DFT results

[r2SCAN+U with independent particles and r2SCAN+U's gap] Ni3O4 (space group Cmmm, #65), gap: own, wavelength: 589, thickness: 500: spread of the onset of absorption between polarisations = 0.12 eV, absorption coefficient at 589 nm = 13.85 per μm, limiting solar efficiency of a film 500 nm thick = 19.9 %, electronic permittivity by independent particles = 7.48
[r2SCAN with independent particles and HSE06's gap] Wadsley–Roth Nb9VO25, gap: HSE06, wavelength: 589, thickness: 500: spread of the onset of absorption between polarisations = 0.14 eV, absorption coefficient at 589 nm = 0.00 per μm, limiting solar efficiency of a film 500 nm thick = 0.1 %, electronic permittivity by independent particles = 4.94, Abbe number = 19.1
[r2SCAN with independent particles and G0W0's gap] ordered Ga0.75Al0.25N (space group Pmn21, #31), gap: G0W0, wavelength: 589, thickness: 500: spread of the onset of absorption between polarisations = 0.02 eV, absorption coefficient at 589 nm = 0.00 per μm, limiting solar efficiency of a film 500 nm thick = 0.0 %, electronic permittivity by independent particles = 4.53, Abbe number = 34.5
[r2SCAN with independent particles and HSE06's gap] Cs3PdO2 (space group P42/mnm), gap: HSE06, wavelength: 589, thickness: 500: spread of the onset of absorption between polarisations = 0.07 eV, absorption coefficient at 589 nm = 0.00 per μm, limiting solar efficiency of a film 500 nm thick = 4.5 %, electronic permittivity by independent particles = 3.88